{"compound": "VZn3", "space_group": "Pm-3m", "method": "GGA-PBEsol", "bulk modulus [GPa]": 135}
{"compound": "CaGe2", "space_group": "I4/mmm", "method": "WC", "volume [Å³/atom]": 23.6}
{"compound": "alpha-Sn", "method": "GGA-PBEsol", "density of states within about 0.2 eV of the Fermi level [states/eV per atom]": 0.068, "shear modulus (Hill average) [GPa]": 21.77, "Young's modulus (Hill average) [GPa]": 55.75, "elastic constant C11 [GPa]": 62.79, "elastic constant C12 [GPa]": 32.15, "elastic constant C44 [GPa]": 27.54, "experiment": "C11 = 69 GPa (cubic, single crystal), C12 = 29.3 GPa (gray tin), C44 = 36.2 GPa (semiconducting form); Sn (β (tetragonal), I41/amd): Young's modulus = 44 GPa; Sn (β-Sn (white), I41/amd): shear modulus = 19.9 GPa"}
{"compound": "diamond-cubic Ge", "space_group": "Fd-3m", "system": "at 2 GPa", "method": "LDA", "density of states within about 0.2 eV of the Fermi level [states/eV per atom]": 0.016}